DFT results

Ta₂MoTe₆ [Cm] by r2SCAN+rVV10 => Mo NQCC (absolute value) 4.12 MHz, max. NQR freq. (Mo) 1.24 MHz
Sr₅In₆ [P-6m2] by DFT-r2SCAN => dNN(In–In) 2.96 Å, nearest-neighbour Sr–In distance 3.24 Å
La₂MgGa₇ [P-4m2] by DFT-r2SCAN => G-modulus 28.3 GPa, Young's modulus 74.8 GPa, Poisson's ratio σ 0.32, D_calc 6.31 g cm⁻³, B 69.6 GPa, universal anisotropic index 0.78
La₈PdIn₂ [Immm] by DFT-r2SCAN => absorptive part of the interband relative permittivity at 0.5 eV 90, absorptive part of the interband relative permittivity at 0.75 eV 53, absorptive part of the interband relative permittivity at 1 eV 44, absorptive part of the interband relative permittivity at 1.25 eV 39, absorptive part of the interband relative permittivity at 1.5 eV 31, absorptive part of the interband relative permittivity at 2 eV 21
La₂CoZnBi [P4/mmm] by r2SCAN+rVV10 => ΔHf -0.5 eV atom⁻¹
YIrBN [P4/nmm] by DFT-r2SCAN => CIE L* 67, a* 6, CIE b* 7, C* 9
ScRuGa [P-62m] by DFT-r2SCAN => absorptive part of the interband relative permittivity at 0.5 eV 29, absorptive part of the interband relative permittivity at 0.75 eV 20, absorptive part of the interband relative permittivity at 1 eV 25, absorptive part of the interband relative permittivity at 1.25 eV 27, absorptive part of the interband relative permittivity at 1.5 eV 24, absorptive part of the interband relative permittivity at 2 eV 24
SrCoWO₆ [C2] by r2SCAN+U => Neel temperature 4.6 K, magnetic transition temperature from mean-field theory (MFT) 8.5 K, Curie-Weiss temperature θCW 4.3 K, magnon band width 7.7 meV, maximum spin-wave velocity 1.5 km/s, slowest spin-wave velocity vsw 0.39 km/s
RhSi₂ [Cmce] by DFT-r2SCAN => dNN(Si–Si) 2.37 Å, nearest-neighbour Rh–Si distance 2.43 Å
Mg₆ZrS₈ [Fm-3m] by r2SCAN shifted to the HSE06 gap => refractive index in the long-wavelength limit 2.34, ε∞ 5.47, optical constant n at 589 nm 2.46, Abbe number 12, photon energy at which the direct absorption coefficient reaches 1 μm⁻¹ 3.05 eV, theoretical absorption onset relative to the band gap 0.04 eV
RbCaCdCl5 [C2/c] by r2SCAN+rVV10 => Rb 4p electron count per atom (filled states) 6.0, VBM-referenced center of mass of the occupied Rb 4p partial DOS -8.18 eV, Cd 4d electron count per atom (filled states) 10, VBM-referenced center of mass of the occupied Cd 4d partial DOS -6.37 eV, Cl 3p electron count per atom (filled states) 5.7, VBM-referenced center of mass of the occupied Cl 3p partial DOS -0.96 eV
GdNi₂Ir₃ [P6/mmm] by DFT-r2SCAN => ΔHf -0.4 eV atom⁻¹